Relaxed structures from a DFT study of Li on Mg's site in MgZnSe2 (P-4m2)

They can include metastable forms and reference structures, such as a clean host or a free molecule. Learned potentials proposed many of the starting structures, and made any amorphous part.

A periodic cell (LiMg11Se24Zn12, charge -1), relaxed in DD-RSH-CAM:
48
Lattice="-4.0806 -8.1612 -5.8158 4.0806 -8.1612 5.8158 -8.1612 4.0806 5.8158" pbc="T T T"
Zn -2.09 -10.218 -2.933
Zn -6.071 -6.11 -2.944
Zn -2.091 -6.111 -2.93
Se -2.028 -12.254 -1.512
Se -6.127 -8.156 -1.511
Se -2.039 -8.161 -1.515
Se -6.127 -4.08 -1.502
Se -2.038 -4.071 -1.509
Mg 0.004 -12.287 0.021
Mg -4.081 -8.162 -0.016
Mg -0.009 -8.161 -0.004
Li -12.24 -4.08 0
Mg -8.209 -4.081 -0.033
Mg -4.078 -4.07 -0.004
Mg -0.007 -4.032 0.021
Se 0.004 -14.337 1.469
Se -4.078 -10.203 1.495
Se 0.002 -10.208 1.493
Se -8.173 -6.115 1.503
Se -4.082 -6.121 1.502
Se 0.002 -6.113 1.494
Se -8.17 -2.048 1.506
Se -4.072 -2.035 1.51
Se 0 -1.984 1.472
Zn -6.117 -10.253 2.923
Zn -2.034 -10.207 2.901
Zn 2.033 -10.156 2.93
Zn 2.037 -6.169 2.933
Zn -6.131 -6.127 2.904
Zn -2.029 -6.125 2.905
Zn -6.123 -2.027 2.899
Zn -1.988 -2.042 2.884
Se -6.18 -12.242 4.334
Se -6.121 -8.172 4.301
Se -2.032 -8.166 4.312
Se 2.099 -8.164 4.335
Se -6.121 -4.079 4.306
Se -2.04 -4.084 4.313
Se -6.133 0.013 4.303
Mg -4.083 -8.168 5.816
Mg 0.053 -8.164 5.787
Mg -4.08 -4.083 5.825
Mg 0.015 -4.095 5.812
Mg -4.087 0.005 5.808
Se -4.082 -6.13 7.32
Se 0.011 -6.132 7.318
Se -4.083 -2.034 7.315
Zn -2.029 -6.069 8.736

A periodic cell (LiMg11Se24Zn12, net moment 1 μB), relaxed in DD-RSH-CAM:
48
Lattice="-4.0806 -8.1612 -5.8158 4.0806 -8.1612 5.8158 -8.1612 4.0806 5.8158" pbc="T T T"
Zn -2.067 -10.198 -2.939
Zn -6.217 -6.142 -2.854
Se -2.065 -12.262 -1.553
Se -6.138 -8.174 -1.485
Se -2.029 -8.182 -1.482
Se -6.116 -4.076 -1.503
Se -2.043 -4.053 -1.497
Mg -4.086 -8.153 0.002
Mg -8.197 -4.088 -0.018
Mg -4.082 -4.073 0.018
Mg 0.006 -3.985 0.032
Se 0.006 -10.29 1.497
Se -4.072 -10.207 1.474
Se -8.165 -6.115 1.507
Se -4.08 -6.119 1.503
Se -0.01 -6.1 1.47
Se -8.144 -2.046 1.498
Se -4.083 -2.031 1.511
Se -0.01 -1.895 1.504
Se 0.009 -14.178 1.651
Zn -6.109 -10.252 2.888
Zn -2.052 -10.207 2.888
Zn -6.123 -6.115 2.898
Zn -2.032 -6.126 2.898
Zn -6.114 -2.027 2.923
Zn -2.023 -2.039 2.892
Zn -10.099 -2.052 2.981
Se -6.143 -12.22 4.323
Se -6.087 -8.18 4.271
Se -2.037 -8.173 4.294
Se 2.054 -8.152 4.309
Se -6.121 -4.083 4.313
Se -2.034 -4.085 4.295
Se -6.135 0.022 4.313
Mg -8.158 -8.184 5.686
Mg -4.071 -8.161 5.812
Mg 0.024 -8.175 5.786
Mg -8.146 -4.106 5.833
Mg -4.07 -4.084 5.808
Mg 0.003 -4.092 5.802
Mg -4.104 -0.001 5.829
Se -4.072 -6.123 7.309
Se -0.014 -6.134 7.3
Se -4.081 -2.047 7.307
Zn -6.103 -6.08 8.724
Zn -2.042 -6.073 8.742
Zn -6.134 -2.093 8.697
Li -4.087 -4.158 11.461

A periodic cell (LiMg11Se24Zn12, charge +2, net moment 1 μB), relaxed in DD-RSH-CAM with forces of up to 0.15 eV/Å left:
48
Lattice="-4.0806 -8.1612 -5.8158 4.0806 -8.1612 5.8158 -8.1612 4.0806 5.8158" pbc="T T T"
Zn -6.365 -6.165 -2.999
Se -2.302 -12.045 -1.699
Se -6.131 -8.149 -1.558
Se -6.028 -4.162 -1.614
Se -2.033 -8.122 -1.458
Se -1.99 -4.097 -1.417
Mg -8.079 -4.086 -0.127
Mg -4.141 -8.128 0.006
Mg -4.112 -4.13 0.019
Li -11.764 -4.358 0.266
Se -0.656 -14.454 0.84
Se -0.064 -10.344 1.447
Se -8.039 -6.089 1.427
Se -8.069 -2.024 1.403
Se -4.084 -10.15 1.507
Se -4.026 -6.13 1.522
Se -4.022 -2.052 1.455
Se 0.059 -6.263 1.6
Se 0.036 -2.28 1.741
Zn -9.955 -5.896 2.832
Zn -6.094 -10.217 2.944
Zn -2.08 -10.24 2.914
Zn -2.021 -6.164 2.945
Zn -6.05 -6.111 2.914
Zn -6.044 -2.027 2.866
Zn -2.139 -2.097 3.021
Zn -9.637 -2.044 3.184
Se -1.934 -8.216 4.306
Se -6.103 -8.142 4.308
Se -6.155 -4.056 4.274
Se -6.119 -0.024 4.315
Se -6.108 -12.199 4.368
Se -2.14 -4.136 4.351
Se 2.386 -7.605 4.971
Mg -8.293 -8.104 5.514
Mg -4.012 -8.101 5.753
Mg -4.175 -4.039 5.837
Mg -4.071 -0.018 5.806
Mg 0.001 -8.08 5.931
Mg -8.11 -4.156 5.85
Mg -0.131 -4.015 5.857
Mg -8.056 -0.16 5.894
Se -4.089 -6.095 7.324
Se -0.241 -6.046 7.338
Se -4.061 -2.023 7.361
Zn -6.135 -6.662 8.354
Zn -6.052 -1.956 8.753
Zn -2.143 -6.063 8.871
